{"formula": "sodium lithium calcium chloride Na2LiCaCl5", "sg": "No. 36", "xc": "hybrid DFT (HSE06)", "computed minimum direct band gap [eV]": 6.44, "computed E_g (with SOC) [eV]": 6.43}
{"formula": "FeCuZn4", "sg": "Cmmm", "xc": "DFT (r2SCAN)", "average net Bader charge per Fe atom [e]": 0.18, "average net Bader charge per Cu atom [e]": -0.21, "average net Bader charge per Zn atom [e]": 0.01}
{"formula": "Sc-Zn compound Sc6Zn5", "sg": "No. 71", "xc": "DFT (r2SCAN)", "wavelength of the dip in R(λ) [nm]": 610, "reflectance at the dip minimum [%]": 44}
{"formula": "Hf2Ga2Al", "sg": "Fdd2", "xc": "DFT (r2SCAN)", "average net Bader charge per Hf atom [e]": 1.23, "average net Bader charge per Ga atom [e]": -1.47, "average net Bader charge per Al atom [e]": 0.49}
{"formula": "yttrium rhodium germanide YRh3Ge2", "sg": "No. 74", "xc": "DFT (r2SCAN)", "width of the energy range where the principal components of Re ε differ in sign [eV]": 0.00, "mean imaginary dielectric constant ε₂ due to interband transitions at wavelengths of 800 to 2500 nm": 41}
{"formula": "Ca3Pd2Sn7", "sg": "Cmmm", "xc": "DFT (r2SCAN)", "CIE 1976 lightness": 79, "a* (CIELAB colour)": 2, "b* value": 1, "C* value in CIELAB color space": 3}
{"formula": "hafnium zirconium nitride Hf2ZrN2", "sg": "No. 166", "xc": "DFT (r2SCAN)", "average net Bader charge per Hf atom [e]": 0.96, "average net Bader charge per Zr atom [e]": 1.99, "average net Bader charge per N atom [e]": -1.95}
{"formula": "Co", "sg": "No. 191", "xc": "DFT (r2SCAN)", "absorption cross section per unit volume of a small sphere in water from 400 to 700 nm [μm²/μm³]": 11, "absorption cross section per unit volume of a small sphere in water from 700 to 1350 nm [μm²/μm³]": 3.3}